Calculated properties

[r2SCAN] tetragonal ordered ZnSe0.5S0.5 (P-4m2, No. 115): a = 3.906 angstrom, cell parameter along the c axis = 5.527 angstrom
[r2SCAN] tetragonal N8 Si1 Ti5 (I-4, No. 82), Sb_Ti center (site 1 of 2), site fraction 1/10: a = 7.008 angstrom, cell parameter along the c axis = 7.034 angstrom, volume change per atom = 1.563 %